Relaxed structures from a DFT study of the reaction Si3H8* + Br* → SiH3SiH2SiH2* + HBr* on Si-terminated Mo3Si(110) precovered with 7.4 Br per nm²

They can include metastable forms and reference structures, such as a clean host or a free molecule. Learned potentials proposed many of the starting structures, and made any amorphous part.

A slab (Br10Mo48Si24), relaxed in rev-vdW-DF2 with the first 32 atoms held:
82
Lattice="11.9807 0 0 -3.9936 11.2955 0 0 0 27.5" pbc="T T F"
Si 5.99 0 6
Si 9.984 1.412 6
Si 1.997 2.824 6
Si 5.99 4.236 6
Si -1.997 5.648 6
Si 1.997 7.06 6
Si 5.99 8.472 6
Si -1.997 9.884 6
Mo 0.499 0.706 6.865
Mo 3.494 0.706 6.865
Mo -0.499 3.53 6.865
Mo 8.486 3.53 6.865
Mo 4.493 6.354 6.865
Mo 7.488 6.354 6.865
Mo 0.499 9.178 6.865
Mo 3.494 9.178 6.865
Mo 7.987 0.706 7.729
Mo 5.99 2.118 7.729
Mo 3.994 3.53 7.729
Mo 1.997 4.942 7.729
Mo 0 6.354 7.729
Mo -1.997 7.766 7.729
Mo 7.987 9.178 7.729
Mo 5.99 10.589 7.729
Mo 1.498 2.118 8.594
Mo 10.483 2.118 8.594
Mo 6.489 4.942 8.594
Mo 9.485 4.942 8.594
Mo 2.496 7.766 8.594
Mo 5.491 7.766 8.594
Mo -1.498 10.589 8.594
Mo 1.498 10.589 8.594
Si 4.008 1.397 9.438
Si 7.97 2.821 9.424
Si 0.003 4.244 9.438
Si 3.993 5.64 9.436
Si 7.999 7.076 9.439
Si -0.003 8.478 9.417
Si -3.992 11.293 9.422
Si 4.002 9.894 9.46
Mo 5.435 3.425 10.348
Mo 2.549 3.6 10.3
Mo 1.465 6.267 10.322
Mo -1.452 6.438 10.315
Mo 6.556 9.27 10.349
Mo 9.408 0.635 10.359
Mo 6.577 0.803 10.381
Mo -2.536 9.095 10.36
Mo 1.989 0.702 11.139
Mo 0 2.105 11.09
Mo 9.979 3.509 11.092
Mo 7.989 4.928 11.127
Mo 5.988 6.325 11.071
Mo 3.98 7.779 11.137
Mo 2.009 9.188 11.079
Mo -0.021 10.585 11.137
Mo -0.382 7.96 12.048
Mo 0.435 4.776 12.082
Mo 3.534 5.103 12.108
Mo 7.588 10.735 12.093
Mo 4.312 1.921 12.196
Mo 7.664 2.399 12.239
Mo 8.398 7.532 12.187
Mo 4.506 10.507 12.22
Si 5.91 0.008 12.641
Si 6.008 8.312 12.591
Si 2.002 2.903 12.667
Si 5.96 4.261 12.675
Si -1.983 5.645 12.656
Si 1.98 7.032 12.703
Si 10.041 1.512 12.779
Si -2.009 9.87 12.821
Br 6.181 9.845 14.349
Br -0.825 4.928 14.537
Br 4.835 5.196 14.545
Br 0.715 7.943 14.545
Br 2.944 10.659 14.595
Br 4.17 1.824 14.727
Br 7.679 2.789 14.744
Br 8.25 7.181 14.731
Br 10.985 1.572 14.912
Br -1.946 10.304 15.063
